In5GaAs2Sb4 (No. 6), germanium dopant on an antimony site (site 4 of 4), 1 of 8 replaced
functional: PBEsol
density of states within about 0.4 eV of the Fermi energy: 0.460 states/eV per atom

Ti6Ru7Al16 (No. 225)
functional: rev-vdW-DF2
density of states within about 0.4 eV of the Fermi energy: 0.757 states/eV per atom

TiIrCo4 (No. 216), niobium dopant on a titanium site, x_Nb = 12.5%
functional: r2SCAN
remark: doubtful
density of states within about 0.4 eV of the Fermi energy: 0.974 states/eV per atom
spin polarization around the Fermi energy: -48.04 %
total magnetization of the cell: 56.56 μB
highest spin magnetic moment among all atomic sites: 1.912 μB

Zr3Fe3NiGe2 (No. 157), aluminum dopant on a germanium site, 1 of 6 replaced
functional: HSE06
density of states within about 0.4 eV of the Fermi energy: 0.425 states/eV per atom
spin polarization around the Fermi energy: -11.91 %
total magnetization of the cell: 24.24 μB
highest spin magnetic moment among all atomic sites: 3.149 μB

Y7Ni2Se2 (No. 44)
functional: r²SCAN+rVV10
density of states within about 0.4 eV of the Fermi energy: 0.806 states/eV per atom

La3Cu (No. 62), cobalt dopant on a copper site, x_Co = 25%
functional: HSE06
density of states within about 0.4 eV of the Fermi energy: 0.954 states/eV per atom

Ti3B4 (No. 12), gallium dopant on a boron site (3-fold site), 1 of 20 replaced
functional: HSEsol
density of states within about 0.4 eV of the Fermi energy: 0.247 states/eV per atom

TiNi2Cu (P4/mmm)
functional: TM
density of states within about 0.4 eV of the Fermi energy: 0.519 states/eV per atom

tetragonal SrRuO3 (No. 140), aluminum dopant on a ruthenium site, x_Al = 25%
functional: PBEsol+SOC
density of states within about 0.4 eV of the Fermi energy: 0.436 states/eV per atom
total magnetization of the cell: 5.179 μB
highest spin magnetic moment among all atomic sites: 1.383 μB
largest single-atom μ_orb (magnitude): 0.075 μB

Zr3NiCu2Al3 (P31m), Zn substituting for Cu, 1 in 6
functional: r²SCAN+rVV10
density of states within about 0.4 eV of the Fermi energy: 0.460 states/eV per atom

FeZn2Al6 (No. 157), magnesium dopant on a zinc site, 1 of 12 replaced
functional: PBEsol
density of states within about 0.4 eV of the Fermi energy: 0.443 states/eV per atom

In2GaP3 (C2/m)
functional: rMS-RPBEl
density of states within about 0.4 eV of the Fermi energy: 0.469 states/eV per atom

ScTe (P63/mmc)
functional: OFR2
density of states within about 0.4 eV of the Fermi energy: 0.691 states/eV per atom

La2Ag4ZnAl3 (C222), Si substituting for Al (4-fold site), 1 in 9
functional: PBEsol
density of states within about 0.4 eV of the Fermi energy: 0.627 states/eV per atom

GeSi3C3Sn (No. 156), neutral germanium interstitial, 48-atom host supercell
functional: GFN1-xTB (tight binding)
remark: doubtful: the cells may differ in a second way, such as a distortion that only some of them made, so their differences needn't come from the stated change
density of states within about 0.4 eV of the Fermi energy: 0.094 states/eV per atom

ordered Hf0.5Ti0.5RhSi (No. 31)
functional: HSE06
density of states within about 0.4 eV of the Fermi energy: 0.517 states/eV per atom
maximum phonon frequency at Γ (simulation cell): 406.1 cm^-1